Computed values

crystal, space group, system, theory, isomeric shift of iridium referred to Ir metal [mm/s]
La2NiIr, #11, Mössbauer hyperfine parameters of 193Ir, DFT (r2SCAN), 2.57
AuIrTe2, #166, Mössbauer hyperfine parameters of 193Ir, r2SCAN+rVV10, -0.42
La2Rh3Ir, #166, Mössbauer hyperfine parameters of 193Ir, DFT (r2SCAN), 1.41
Ti3IrO, #63, Mössbauer hyperfine parameters of 193Ir, DFT (r2SCAN), 1.99
IrGe2, #64, Mössbauer hyperfine parameters of 193Ir, DFT (r2SCAN), 0.00
Sc3Rh2IrSn3, #189, Mössbauer hyperfine parameters of 193Ir, DFT (r2SCAN), 0.17
Ir3In7, #229, Mössbauer hyperfine parameters of 193Ir, DFT (r2SCAN), -0.54
VNi2Ir2, #12, Mössbauer hyperfine parameters of 193Ir, DFT (r2SCAN), 1.09
LaHfZrIr2, #119, Mössbauer hyperfine parameters of 193Ir, DFT (r2SCAN), 2.57
V3RhIr2, #123, Mössbauer hyperfine parameters of 193Ir, DFT (r2SCAN), 1.35
La5Ir2Cu, #140, Mössbauer hyperfine parameters of 193Ir, DFT (r2SCAN), 2.62
Li3Ir2H9, #194, Mössbauer hyperfine parameters of 193Ir, DFT (r2SCAN), 0.67